DFT results

At the PBEsol on HSE06 geometries level, Si on Hf's site next to interstitial Cu in monoclinic HfO2 in P21/c (charge 0, spin 1/2, about C1 symmetry, nucleus: Si with 3 O at 1.64 to 1.67 Å, 1 Cu at 2.16 Å and 1 Hf at 2.85 Å, part of the defect, 2.16 Å from the atom with the most spin) shows a net spin on the atom (in its Voronoi cell) of 0.270 electrons.